Task: estimate the RPBE result for substitutional W on Si sites at the (011) twin boundary of MnP-type NiSi (one solute atom per 0.66 nm²) (remark: not checked against measurements).
Answer: Rice-Wang change in the work of separation per solute atom (negative if embrittling) (solute at its most stable site on either fracture surface) -0.50 eV

Q: What does RPBE give for interstitial N at the metastable form of the coincidence interface of Al-terminated θ-CuAl2(001) with N-terminated WC-type TaN(0001) (one solute atom per 1.08 nm², matched at 3:15 surface cells, rotated by 15°, TaN strained by 0.1% and -3.7%) (remark: the same calculation in r2SCAN missed its lab check; an idealized interface, with no sites tried inside the TaN; the clean interface may be only metastable; a lower structure may exist; the fracture surfaces are metastable; the conductor would break within itself first)?
A: The Rice-Wang change in the work of separation per solute atom (negative if embrittling) (solute on the TaN fracture surface) is 1.74 eV.

Task: estimate the RPBE result for Zn-doped Cu Σ5 (210)[001] symmetric tilt grain boundary (fcc) (one solute atom per 0.86 nm²) (remark: only its sign in r2SCAN was checked against measurements).
Answer: Rice-Wang change in the work of separation per solute atom (negative if embrittling) (solute at its most stable site on either fracture surface) -0.14 eV

Task: estimate the r²SCAN result for H solute atom in the Σ9 (221)/[1$\bar{1}$0] symmetric tilt GB of face-centred cubic Rh (one solute atom per 0.87 nm²) (remark: only its sign was checked against measurements; the host has moments that may be an artifact).
Answer: Rice-Wang change in the work of separation per solute atom (negative if embrittling) (solute at its most stable site on either fracture surface) -0.54 eV and change in the work of separation per area (solute at its most stable site on either fracture surface) -0.10 J/m²

Q: What does RPBE give for interfacial Ag at coincident Cu(111)/3C-SiC($\bar{1}$$\bar{1}$$\bar{1}$) (C-terminated) (one solute atom per 0.72 nm², matched at 13:9 surface cells, rotated by 13.9°, SiC strained by -1.4% and -1.4%) (remark: the same calculation in r2SCAN missed its lab check; an idealized interface, with no sites tried inside the SiC)?
A: The Rice-Wang change in the work of separation per solute atom (negative if embrittling) (solute on the Cu fracture surface) is -0.42 eV.

Task: estimate the RPBE result for Si at the [1$\bar{1}$0] Σ19 (116) symmetric tilt grain boundary in bcc Mo (one solute atom per 0.61 nm²) (remark: only its sign in r2SCAN was checked against measurements).
Answer: Rice-Wang change in the work of separation per solute atom (negative if embrittling) (solute at its most stable site on either fracture surface) -0.08 eV

Q: What does GGA-PBEsol give for Cu-doped Ir Σ5 (210)[001] symmetric tilt grain boundary (fcc) (one solute atom per 0.83 nm²) (remark: only its sign in r2SCAN was checked against measurements; the fracture surfaces are metastable)?
A: The Rice-Wang change in the work of separation per solute atom (negative if embrittling) (solute at its most stable site on either fracture surface) is -1.22 eV.

Q: What does r²SCAN give for Si at the coincidence interface of Cu(111) with Ta-terminated WC-type TaN(0001) (one solute atom per 0.66 nm², matched at 4:3 surface cells, rotated by 30°, TaN strained by -0.6% and -0.6%) (remark: this method missed its lab check; an idealized interface, with no sites tried inside the TaN; the host has moments that may be an artifact; the conductor would break within itself first)?
A: The Rice-Wang change in the work of separation per solute atom (negative if embrittling) (solute on the TaN fracture surface) is 0.17 eV and the change in the work of separation per area (solute on the TaN fracture surface) is 0.04 J/m².

Task: estimate the GGA-PBEsol result for Cu at the coincidence interface of Mo(110) with Ru(0001) (one solute atom per 1.05 nm², matched at 15:16 surface cells, rotated by 24.7°, Ru strained by 3% and 0.9%) (remark: the same calculation in r2SCAN missed its lab check; an idealized interface, with no sites tried inside the Ru).
Answer: Rice-Wang change in the work of separation per solute atom (negative if embrittling) (solute on the Ru fracture surface) 0.07 eV

Task: estimate the r²SCAN result for B substituting for Si at the Σ5 (210)[001] symmetric tilt grain boundary in fluorite NiSi$_{2}$ (one solute atom per 1.30 nm²) (remark: not checked against measurements; the fracture surfaces are metastable; the cut leaves faces that lie above the crystal's plain ones).
Answer: Rice-Wang change in the work of separation per solute atom (negative if embrittling) (solute at its most stable site on either fracture surface) 0.41 eV, change in the work of separation per area (solute at its most stable site on either fracture surface) 0.05 J/m² and free-surface segregation energy from a substitutional site in bulk NiSi2 (negative if bound) (solute at its most stable site on either fracture surface) -0.74 eV

Q: What does RPBE give for interfacial Ni in the Rh(111)/Si$_{3}$N$_{4}$(0001) coincidence interface (beta polymorph of Si$_{3}$N$_{4}$) (one solute atom per 1.56 nm², matched at 25:3 surface cells, rotated by 30°, Si3N4 strained by 2% and 2%) (remark: the same calculation in r2SCAN missed its lab check; an idealized interface, with no sites tried inside the Si3N4; includes a transfer of charge that parted faces wouldn't have)?
A: The Rice-Wang change in the work of separation per solute atom (negative if embrittling) (solute on the Si3N4 fracture surface) is 0.89 eV.

Task: estimate the r²SCAN result for O in an interstitial site at the Al$_{3}$Sc(111)–Ru(0001) coincidence boundary (one solute atom per 0.87 nm², matched at 3:13 surface cells, rotated by 16.1°, Ru strained by 2.7% and 2.7%) (remark: this method missed its lab check; an idealized interface, with no sites tried inside the Ru; the conductor would break within itself first).
Answer: Rice-Wang change in the work of separation per solute atom (negative if embrittling) (solute on the Ru fracture surface) 0.40 eV and change in the work of separation per area (solute on the Ru fracture surface) 0.07 J/m²